DFT results

monoclinic SnGeSiN4 [Pm, monoclinic], under uniaxial strain of -1% in the [100] direction / DFT-PBEsol / energy difference ΔE with respect to the unstrained lattice 0.553 meV per atom / longitudinal stress in uniaxial tension (+) or compression (−) -1.208 GPa
6H-SiC [P63mc], +1% uniaxial strain along [11-20] / PET-MAD-S 1.6 (machine-learned potential) / energy difference ΔE with respect to the unstrained lattice 1.359 meV per atom / longitudinal stress in uniaxial tension (+) or compression (−) 4.181 GPa